DFT results

Calculations on ReRuB4 [P-6m2] with DFT (PBEsol) yield a density of states N(E) averaged over approximately E_F ± 0.4 eV of 0.197 states/eV per atom.

With DFT (PBEsol), we obtain for a neutral missing Cs atom in CsSeO4 [I4_1/amd] (24 atoms/cell) a density of states N(E) averaged over approximately E_F ± 0.4 eV of 0.939 states/eV per atom.

Calculations on a neutral missing Zr atom in ZrMoS4 [Pmma] (24 atoms/cell) with DFT-LDA yield a density of states N(E) averaged over approximately E_F ± 0.4 eV of 0.595 states/eV per atom.

Calculations on an As dopant on a S site (site 4 of 4) in NbMoS4 [P-3m1] (with 12.5% arsenic) with r²SCAN+D3(BJ) (remark: doubtful) yield a density of states N(E) averaged over approximately E_F ± 0.4 eV of 0.565 states/eV per atom.

Calculations on NbW3S7Se [P3m1] with PBE+D3(BJ) yield a density of states N(E) averaged over approximately E_F ± 0.4 eV of 0.190 states/eV per atom.

Calculations on a Cu dopant on a Pt site in C15 CaPt2 (1 out of 16) with DFT (PBE) yield a density of states N(E) averaged over approximately E_F ± 0.4 eV of 0.594 states/eV per atom.

With GFN1-xTB (tight binding), we obtain for B substituting for C in Si5C [I-4m2] (1 in 5) a density of states N(E) averaged over approximately E_F ± 0.4 eV of 0.184 states/eV per atom.

Calculations on a Co dopant on a Ni site in TiNiSi4 [P4/mmm] (1 out of 4) with r2SCAN meta-GGA yield a density of states N(E) averaged over approximately E_F ± 0.4 eV of 0.321 states/eV per atom.

Calculations on Sc2CN [P4/mmm] with WC yield a density of states N(E) averaged over approximately E_F ± 0.4 eV of 0.430 states/eV per atom.

With DFT (PBE), we obtain for Al5BN4P2 [P3m1] a density of states N(E) averaged over approximately E_F ± 0.4 eV of 0.116 states/eV per atom.

With r2SCAN meta-GGA, we obtain for an O dopant on a N site (next to 6 Ti) in ordered Zr0.4Ti0.6N [R-3m] (with 5% oxygen) a density of states N(E) averaged over approximately E_F ± 0.4 eV of 0.379 states/eV per atom.

Calculations on Fe7Co [Im-3m] with optB86b-vdW yield a density of states N(E) averaged over approximately E_F ± 0.4 eV of 0.817 states/eV per atom, a spin polarization P close to the Fermi level of 11.92 % and a maximum local spin moment of 2.427 μB.